Calculated properties

CF2* → CF* + F* on Rh(100) by harmonic transition-state theory on RPBE//rev-vdW-DF2 => log10 of the forward rate coefficient in s⁻¹ at 200 °C 8.5, log10 of the forward rate coefficient in s⁻¹ at 300 °C 9.2, log10 of the forward rate coefficient in s⁻¹ at 400 °C 9.7, log10 of the reverse reaction rate per site in s⁻¹ at unit coverages and 300 °C 2.1
reaction Ru(hfac)2(CO)2* → Ru(CF3C(O)CC(CF3)O)(hfac)(CO)2* + H* on Ru(0001) precovered with 23.9 B per nm², 1.59 nm² cell, hfac: hexafluoroacetylacetonate by harmonic transition-state theory on RPBE//rev-vdW-DF2 (remark: the barrier may be too high, as the path starts above the reactants' lowest state; the search may have missed a lower arrangement of the layer; may be too fast, as any rise to the separated fragments isn't counted; the reactant is unbound in this method, so this means little) => log10 of the forward rate coefficient in s⁻¹ at 200 °C -3.9, log10 of the forward rate coefficient in s⁻¹ at 300 °C -0.9, log10 of the forward rate coefficient in s⁻¹ at 400 °C 1.2